Calculated properties

The (01-12) surface of La2Pd15Au2 (space group R-3m) was studied in r2SCAN, where its surface formation energy equals 1.48 J/m². the hexagonal Ni2Si (10-13) surface (NSP calculation) was studied in r2SCAN, where its surface formation energy equals 1.99 J/m². Within r2SCAN+rVV10, the (10-10) surface of CsTaF6 (space group R-3) is found to have a surface formation energy of 0.22 J/m². Within r2SCAN+rVV10, the (11-20) surface of Ge2Si2IBr (space group P3m1) is found to have a surface formation energy of 0.84 J/m². Within r2SCAN, the AgMg2Li (310) surface (space group Fm-3m, #225) is found to have a surface formation energy of 0.94 J/m². the WTaSi4 (001) surface (space group P4/nmm, #129) was studied in r2SCAN, where its surface formation energy equals 2.28 J/m². Within r2SCAN+rVV10, the GaZnBa4N4 (11-2) surface (space group C2/m, #12) is found to have a surface formation energy of 0.56 J/m². Within r2SCAN, the 2H-SiC (11-20) surface is found to have a surface formation energy of 2.86 J/m². In the lab, SiC (hexagonal, P63mc) shows a mean surface energy of 3 J/m².